| crystal | space group | case | theory | remark | surface energy σ [J m⁻²] |
|---|---|---|---|---|---|
| TiTaNi2Si2 | No. 38 | (010) facet, 7.9 Å film | GGA-PBEsol | - | 2.26 |
| LaIr2B2C | No. 139 | (100) facet, 9.6 Å film | MACE-MPA-0 (machine-learned potential) | - | 1.85 |
| Ag2CuSbSe4 | No. 121 | (100) facet, 5.7 Å film | rev-vdW-DF2 | doubtful: it includes the strain energy of another functional's geometry | 0.47 |
| Ir3Pt | No. 166 | (11-20) facet, 5.5 Å film | LDA | doubtful: it includes the strain energy of another functional's geometry | 3.72 |
| PtZn3 | No. 139 | (100) facet, 9.5 Å film | CHGNet 0.3.0 (machine-learned potential) | - | 0.44 |
| CoCu2 | No. 187 | (11-20) facet, 7.4 Å film | r²SCAN | - | 2.03 |
| CrPd3Au | No. 15 | (110) facet, 8.6 Å film | HSE06 | not the ground state; doubtful: it includes the strain energy of another functional's geometry | 1.32 |
| hexagonal NbSi2 | - | (11-20) facet, 8.7 Å film | r²SCAN | - | 2.09 |
| ordered ZnS0.6Se0.4 | No. 44 | (100) facet, 3.9 Å film | r²SCAN | - | 0.39 |
| InAlPAs | Pmn21 | (100) surface, 6.1 Å film | r²SCAN | - | 0.83 |
| Zr2CoSi | No. 26 | (010) facet, 15.9 Å film | SevenNet-l3i5 (machine-learned potential) | - | 1.81 |
| CoCu2Al | No. 160 | (11-20) facet, 6.5 Å film | r²SCAN | doubtful: it includes the strain energy of another functional's geometry | 1.60 |